Calculated properties

At the r²SCAN+rVV10 level, the reaction AlMe2(OiPr) → AlC4H10O* + CH3* (AlMe2(OiPr) = isopropoxodimethylaluminium) at a full inhibitor layer of aniline (bound by aniline → C6H6N* + ½ H2; 2.7 per nm²), less one molecule per cell, on bare W(110) (1.48 nm² cell) shows an interatomic distance between the reacting aluminum and carbon atoms at the transition state of 2.39 Å, an interatomic distance between the reacting aluminum and tungsten atoms at the transition state of 2.71 Å and an interatomic distance between the reacting carbon and tungsten atoms at the transition state of 2.33 Å.